We ran harmonic transition-state theory on rev-vdW-DF2 on the reaction Sc(Me-amd)3* + H* → Sc(Me-amd)2* + HMe-amd* on Al/Sc-terminated Al3Sc(111) (HMe-amd: N,N'-dimethylacetamidine, Me-amd: N,N'-dimethylacetamidinate) (remark: this method missed its lab check on barriers; the saddle is only one stage's, and another may be higher; DFT didn't follow the whole path) and found that its lg(kf/s⁻¹) at 200 °C, site-normalised, unit coverages is 0.1, its lg(kf/s⁻¹) at 300 °C, site-normalised, unit coverages is 2.4, its lg(kf/s⁻¹) at 400 °C, site-normalised, unit coverages is 4.1 and its log10 of the reverse reaction rate per site in s⁻¹ at unit coverages and 300 °C is 5.2. We ran harmonic transition-state theory on rev-vdW-DF2 on the reaction SiHCl2* → SiCl2* + H* on Ru/Si-terminated CsCl-type RuSi(110) (remark: this method missed its lab check on barriers) and found that its log10(kf/s⁻¹) at 200 °C is 9.5, its log10(kf/s⁻¹) at 300 °C is 10.2, its log10(kf/s⁻¹) at 400 °C is 10.8 and its log10 of the reverse reaction rate per site in s⁻¹ at unit coverages and 300 °C is 10.7. When the reaction CH3I* → CH3* + I* on Mo(110) is calculated with harmonic transition-state theory on rev-vdW-DF2 (remark: this method missed its lab check on barriers), the log10(kf/s⁻¹) at 200 °C is 10.7, the log10(kf/s⁻¹) at 300 °C is 11.1, the log10(kf/s⁻¹) at 400 °C is 11.4, the log10 of the reverse reaction rate per site in s⁻¹ at unit coverages and 300 °C is -7.9 and the log10 of the reactive uptake coefficient per gas-surface collision at T = 300 °C is 0.0. We ran harmonic transition-state theory on r²SCAN+rVV10//rev-vdW-DF2 on the reaction C2* → 2 C* on Co/Si-terminated CoSi(100) precovered with 15.4 Si per nm² (1.17 nm² cell) (remark: the same calculation in rev-vdW-DF2 missed its lab check on clean surfaces' barriers; the surface itself rearranges; the layer rearranges into a higher form than its reference, and a lower one may exist; the slab's lower magnetic state isn't used) and found that its log10(kf/s⁻¹) at 200 °C is -1.0, its log10(kf/s⁻¹) at 300 °C is 1.5, its log10(kf/s⁻¹) at 400 °C is 3.2 and its log10 of the reverse reaction rate per site in s⁻¹ at unit coverages and 300 °C is -5.4.